Calculated properties

Zr2IrAuSn2 in R3m, (11-20) surface, 4.5 Å film
functional: DFT (PBEsol)
mean distance to the nearest neighbour: 2.624 Å
distance between the film's outermost nuclei: 2.753 Å
shortest distance between two atoms: 2.459 Å

Pt3S6Zn in Cmmm
functional: DFT (PBE)
volume: 18.7 Å³/atom

PtS4Sn in P2/m, 2D form, 2 monolayers
functional: WC
ionization energy: 6.01 eV

α-Ga2O3, (0001)-oriented surface, slab thickness = 4.5 Å
functional: HSE06@PBE
calculated smallest direct gap: 4.134 eV
experiment: bulk Ga2O3 (α (corundum), R-3c): smallest direct gap 5.3 eV